Simulation summary

TiBr3Cl (space group P2) by PBE+D3(BJ) -> nearest-neighbor distance averaged over Cl atoms 2.370 angstrom, nearest-neighbor distance averaged over Br atoms 2.404 angstrom
ZrCl4 (space group P2/c) by PBE+D3(BJ) -> nearest-neighbor distance averaged over Cl atoms 2.409 angstrom
ordered RbAuI0.5Cl2.5 (space group P1) by DFT-r2SCAN -> nearest-neighbor distance averaged over Cl atoms 2.339 angstrom
Tl2ZnCl4 (space group P21) by DFT-PBE -> nearest-neighbor distance averaged over Cl atoms 2.292 angstrom
Ti3F6Br4Cl2 (space group C2/m) by PBE+D3(BJ) -> nearest-neighbor distance averaged over Cl atoms 2.243 angstrom, nearest-neighbor distance averaged over Br atoms 2.400 angstrom